TiCu5 in #216 was studied in r2SCAN meta-GGA, where its NN Cu–Cu separation equals 2.36 angstrom and its Ti–Cu nearest-neighbor distance equals 2.78 angstrom.